Computed values

Formula & Functional & BE [eV] & Base-10 logarithm of the threshold voltage drift in millivolts & log10 of the gate leakage current density in A/cm² & log10 of the random telegraph noise in µV \\
\hline
threefold F beside Y in HfO2, 2 nm on 1.4 nm of SiO2 & VASP (PBEsol, Makov-Payne) & 0.518 & -0.703 & -3.33 & 1.90 \\